According to rMS-RPBEl, a (101) slab of MgZrAg (P4/nmm) (12.6 Å thick film) has a WF of 3.27 eV. According to DFT-PBEsol, MoSi2-type Au2Al has a near-Fermi-level density of states (DOS, window half-width ≈ 0.4 eV) of 0.244 states/eV per atom. At the DFT-r2SCAN level, the (110) surface of RuRhAlSi (F-43m) (8.3 Å film) shows a surface energy γ of 1.71 J/m^2. According to TASK, a sheet of InTaOBr4 (C2) (1 layer) has a conduction band minimum below the vacuum level of 4.76 eV. At the DFT-r2SCAN level, a (101) slab of AgCu5Zn4 (P4/mmm) (11.4 Å thick film) (remark: doubtful: the k-mesh, or the interpolation on it, may be too coarse) shows a near-Fermi-level density of states (DOS, window half-width ≈ 0.2 eV) of 0.245 states/eV per atom. At the r²SCAN+SOC level, a neutral missing Mo atom (v_Mo) (site 2 of 2) in Mo2ZnO4 (P-1) (42-atom simulation cell, with respect to the elemental phases) (remark: doubtful: it includes the strain energy of another functional's geometry) shows a formation energy E_f of 0.80 eV. At the DFT-r2SCAN level, Nb3ZnIn2 (P4/mmm) shows a V/N of 18.2 Å^3/atom. According to HSEsol, CdInGaGeN4 (I-4) has a V/N of 12.9 Å^3/atom.